elementary step AlH(CH3)2* → AlH(CH3)* + CH3* on θ-CuAl2(001) (Al termination) precovered with 2.2 hexafluoroacetylacetonate (hfac) per nm², 1.83 nm² cell, hfac: hexafluoroacetylacetonate by RPBE//rev-vdW-DF2 (remark: counts from the reactant's rearranged layer; the search may have missed a lower arrangement of the layer) → ETS relative to the gas-phase reactant 0.07 eV
reaction Si3H8* → SiH3SiHSiH3* + H* on Si-terminated IrSi(011) (axes b < a < c) precovered with 4.4 PF3 per nm², surface cell area 1.57 nm² by RPBE//rev-vdW-DF2 → ETS relative to the gas-phase reactant 2.62 eV